Calculated properties

AlGa2B2P5 [Imm2] by LDA => mixing energy relative to Al3B2P5 and Ga3B2P5 in the Imm2 structure -2.882 meV atom⁻¹